First-principles data

interstitial H at the Σ7 (321)[-111] symmetric tilt grain boundary in CsCl-type RuAl, Γ = 1/1.00 atoms/nm² | PBEsol (remark: not checked against measurements) | segregation energy from an interstitial site in bulk RuAl (negative if bound) (most stable site): -0.42 eV
bare TiN(100), tricarbonyl(trimethylenemethane)ruthenium adsorbed on a full inhibitor layer of thiophene (bound by thiophene → C4H3S* + ½ H2; 3.9 per nm²), 1.78 nm² cell | optB88-vdW//r2SCAN+rVV10 (remark: not checked against measurements) | molecular adsorption energy (negative if bound): -0.86 eV
gas-phase reaction CH3C(O)CHCCH2 → CH2CCHCO + CH3 | a collision-limit estimate on ωB97M-V//PBE0-D3(BJ) with Lindemann falloff (remark: not checked against measurements) | log10 of an upper bound on the rate constant in s⁻¹ (300 °C, in 100 Pa of N2): -14.1
F/Si(100)-(2×1) with F-Si-Si-F dimers, etch step (*Si)2(*SiF)SiF + HF(g) → (*Si)(*SiF)SiF2 + *SiH (HF breaking the Si-Si back bond; biaxially strained by -2%), lateral cell size: 1.14 nm² | transition-state theory on HSE06-D3(BJ)//r2SCAN+rVV10 (remark: r2SCAN+rVV10 missed its lab check on barriers) | log10 of the rate of crossing the barrier in s⁻¹ (from the gas at 1 Torr, per free site, 25 °C): -19.7 | log10 of the rate of crossing the barrier in s⁻¹ (from the gas at 1 Torr, per free site, 250 °C): -10.0 | log10 of the rate of crossing the barrier in s⁻¹ (from the gas at 1 Torr, per free site, 600 °C): -4.8 | log10 of the rate constant of crossing the barrier in s⁻¹ (from the adsorbed state, 25 °C): -14.6 | log10 of the rate constant of crossing the barrier in s⁻¹ (from the adsorbed state, 250 °C): -3.1 | log10 of the rate constant of crossing the barrier in s⁻¹ (from the adsorbed state, 600 °C): 3.1
reaction Ir(CH2CHCHCH2)(Cp)* + O* → Ir(Cp)* + CH2CHCH(CH2)O* on Ir(111) | RPBE//rev-vdW-DF2 (remark: the path may rise further; only an estimate, as no saddle converged) | activation barrier from the separately adsorbed reactants: 0.96 eV
gaseous Mo(CO)5(NCMe), NCMe: acetonitrile | ωB97M-V//PBE0-D3(BJ) | ground-state spin multiplicity: 1
Ru(0001) (clean surface), reaction Ta(NtBu)(NMe2)3 → C10H26N4Ta* + H* (by C-H scission; Ta(NtBu)(NMe2)3 = (tert-butylimido)tris(dimethylamido)tantalum) at a full inhibitor layer of (dimethylamino)trimethylsilane (bound by SiMe3(NMe2) → SiC5H14N* + ½ H2; 1.9 per nm²), 1.57 nm² periodic slab model | optB88-vdW//r2SCAN+rVV10 (remark: not checked against measurements; an unconfirmed saddle; the inhibitors move aside, over an unknown barrier) | transition-state energy (relative to the separated reactants): 0.52 eV | activation barrier (from the adsorbed state): 1.18 eV | shift of the transition-state energy by the inhibitor (inhibited less uninhibited surface, each at its best site): 3.19 eV
monoclinic IGZO (InGaZnO4) in P2/m, interstitial hydrogen paired with interstitial oxygen, cation-ordered structure, total magnetic moment 0 μB for q = +1 and 1 μB for q = 0, metastable configuration at q = +1 | HISS (remark: a lower electronic state was found; one charge is never the lowest (negative U); such values missed their lab check) | relaxation energy (charge +1, from the geometry of charge 0): 3.89 eV
cubic carbon (C) in Fd-3m, slip by 1/6[11-2] on the (111) plane, glide set | PBEsol on r2SCAN geometries (remark: not checked against measurements) | unstable stacking fault energy (relaxed only along the normal): 5606 mJ/m² | fault energy after the whole slip (relaxed only along the normal): 250 mJ/m²
Ga-Zn-O in the amorphous phase (Ga:Zn at. ratio 1:5), Zn atom (bonded to 4 O at 1.91 to 2.12 Å), pristine structure from quench run 2 | HSE06 on r2SCAN geometries (remark: such values missed their lab check; a learned potential made the glass) | quadrupole coupling C_Q of ⁶⁷Zn: -24.3 MHz
β-Si3N4(0001) with 6.0 NH2 and 6.0 NH per nm², band of the antisymmetric N-H stretch of hydrogen-bonded NH2 bonded to Si (one mode per cell) at the reacting site after the step N-H* + MoF6 → N-MoF5* + HF, 1.5 nm² cell | r2SCAN+rVV10 (remark: the product may have lower forms) | mean length of the stretching bonds: 1.013 Å | Cartesian force constant between the bond's two atoms (along the bond): 41.4 eV/Å² | hydrogen-bond length from H to N: 2.18 Å
amorphous mixed oxide of indium, gallium and zinc in the atomic proportions 1:2:1, Ga atom (neighbours O at 1.81, 1.83 and 1.92 Å; H at 1.58 Å; nearest metal Zn at 2.78 Å; 1.58 Å from the defect) at an O vacancy holding two H (charge +2; as one H on metal and a hydroxyl; the missing O was bonded to 1 In, 2 Ga and 1 Zn; nearest metals Ga at 1.7 Å, Ga at 2.2 Å, In at 2.4 Å, Zn at 2.5 Å and Zn at 3.6 Å) | r²SCAN (remark: not checked against measurements; a learned potential made the glass; without the cell's charged background, about 0.2 eV higher per unit of positive charge; with the core hole its sign may differ) | initial-state Ga 1s binding-energy shift (relative to its element's mean in the defect-free film): 0.02 eV | initial-state Ga 1s binding-energy shift (relative to the same atom without the defect): 0.09 eV